Compound  Symmetry  System  Theory  Remark  Result
cubic tungsten mononitride  Pm-3m  Ar trapped at a vacancy of N, Ar next to 4 W and 8 N  PBEsol on rescaled r2SCAN geometries  not checked against measurements; the lowest interstitial has a host atom off its site, which may take a high barrier to reach; in the undisturbed crystal it would dissolve less, bind to vacancies much more strongly and perhaps move faster; the small cell strains the interstitial, raising its energy  binding energy of interstitial argon to the vacancy excluding ZPE (positive for attraction) 3.63 eV; Ar–vacancy binding energy (relative to interstitial Ar, positive for attraction, with r2SCAN ZPE correction) 3.63 eV
tetragonal iridium dioxide  P42/mnm  Ar trapped at a vacancy of O, Ar next to 3 Ir and 6 O  r2SCAN  not checked against measurements  binding energy of interstitial argon to the vacancy excluding ZPE (positive for attraction) 4.35 eV; E_bind(Ar_i–vacancy) incl. ZPE (attraction positive) 4.36 eV
orthorhombic titanium disilicide  Fddd  Ar trapped at a vacancy of Ti, Ar next to 4 Ti and 10 Si, one Si atom moved from its own site to a site of Ti  r2SCAN  not checked against measurements; the small cell strains the interstitial, raising its energy  binding energy of interstitial argon to the vacancy excluding ZPE (positive for attraction) 2.97 eV; E_bind(Ar_i–vacancy) incl. ZPE (attraction positive) 2.97 eV
trigonal ditantalum nitride  P-31m  Ar trapped at a vacancy of Ta, Ar next to 4 N and 5 Ta  PBEsol on rescaled r2SCAN geometries  not checked against measurements; the lowest interstitial has a host atom off its site, which may take a high barrier to reach; in the undisturbed crystal it would dissolve less, bind to vacancies more strongly and perhaps move faster  binding energy of interstitial argon to the vacancy excluding ZPE (positive for attraction) 6.49 eV; Ar–vacancy binding energy (relative to interstitial Ar, positive for attraction, with r2SCAN ZPE correction) 6.49 eV